Computed values

formula & space group & system & method & remark & energy relative to the ferromagnetically initialized state [meV per Fe atom] \\
\hline
L10 PdFe & P4/mmm, no. 123 & AFM, alternating (001) planes & DFT (PBE) & doubtful: it includes the strain energy of another functional's geometry & 75.19 \\
Fe2As (iron arsenide) & P4/nmm, no. 129 & AFM, alternating (100) planes & SCAN & doubtful: it includes the strain energy of another functional's geometry & 141.1 \\
Fe2 P1 Si1 & Pmc21, no. 26 & AFM, alternating (001) planes & DFT (r2SCAN) & doubtful: it includes the strain energy of another functional's geometry & -11.93 \\
Fe3AlH & Pm-3m & no spin & revPBE & doubtful: it includes the strain energy of another functional's geometry & 358.5 \\
Fe1 O3 S1 Sc2 & P-6m2, no. 187 & AFM, alternating (0001) planes & DFT (PBE) & doubtful: it includes the strain energy of another functional's geometry & -1.78 \\
As1 Fe3 O7 & R3m, no. 160 & spin-unpolarized & rSCAN & doubtful: it includes the strain energy of another functional's geometry & 1622 \\
LiFeNbO4 (lithium iron niobium oxide) & Imma, no. 74 & AFM, alternating (110) planes & DFT (LDA) & doubtful: it includes the strain energy of another functional's geometry & 108.0 \\
RbZrFeAs2 & I-4m2 & spins alternating (110) planes & DFT (PBE) & doubtful: it includes the strain energy of another functional's geometry & 157.2 \\
BaLaFe2O6 (barium lanthanum iron oxide) & Fm-3m, no. 225 & spin-unpolarized & LAK & doubtful: it includes the strain energy of another functional's geometry & 1838 \\
Fe1 Li1 O4 P1 & I-4, no. 82 & spin-unpolarized & DFT (PBEsol) & - & 2177 \\
intermetallic ScTa3Fe8 & P3m1, no. 156 & spin-unpolarized & DFT (r2SCAN) & doubtful: it includes the strain energy of another functional's geometry & 434.1 \\
hexagonal FeGe & P6/mmm & no spin & DFT (PBEsol) & - & 192.3 \\
BaCaFe2O6 (barium calcium iron oxide) & P4/mmm, no. 123 & spin-unpolarized & SCAN & doubtful: it includes the strain energy of another functional's geometry & 1497 \\
BaPbFeBiO6 & F-43m & spins alternating (111) planes & DFT (PBEsol) & doubtful: the cells may differ in a second way, such as a distortion that only some of them made, so their differences needn't come from the stated change & -250.4 \\
inverse trirutile Fe2TeO6 & - & AFM, alternating (100) planes & DFT (PBEsol) & doubtful & 197.1 \\
Fe2C (iron carbide) & Pnnm, no. 58 & AFM, alternating (001) planes & DFT (PBE) & doubtful: it includes the strain energy of another functional's geometry & 107.1 \\